DFT results

crystal & symmetry & case & theory & remark & result \\
\hline
C₂₈H₁₂F₄N₄O₂S₂ & P1̄ & pressurized to 2 GPa & LDA & doubtful: the gap is so narrow that the bands may be inverted & hole mass (harmonic mean over directions) 1.192 m_e \\
BaBiNaO₆Ti & F4̄3m & - & r2SCAN & doubtful & hole mass (harmonic mean over directions) 1.333 m_e \\
InGa3N4 & R3m & +3% shear strain between [0001] and [1-100] & r2SCAN & - & hole mass (harmonic mean over directions) 0.397 m_e; energy relative to the unstrained cell 2.629 meV/atom; shear stress 2.270 GPa \\
Al₄AsInSb₄ & Imm2 & cell parameters taken from GaAl₄AsSb₄ & optPBE-vdW & - & hole mass (harmonic mean over directions) 0.181 m_e \\
gamma-SeO2 & Pmc21 & -1% biaxial strain in the (001) plane & r2SCAN+D3(BJ) & - & hole mass (harmonic mean over directions) 2.513 m_e; energy relative to the unstrained cell 1.083 meV/atom; mean in-plane stress, positive in tension -0.981 GPa \\
I₂KTl & R3̄m & pressurized to 4 GPa & r2SCAN & - & hole mass (harmonic mean over directions) 0.661 m_e \\
C₇H₃ClN₂O₂ & P1̄ & under biaxial strain of +1.5% in the (001) plane & r2SCAN+D3(BJ) & - & hole mass (harmonic mean over directions) 3.615 m_e; energy relative to the unstrained cell 0.287 meV/atom; mean in-plane stress, positive in tension 0.234 GPa \\
AsBrH₄ & P4/nmm & - & HSE06+D3 & doubtful: two programs disagree under rev-vdW-DF2 & hole mass (harmonic mean over directions) 1.343 m_e \\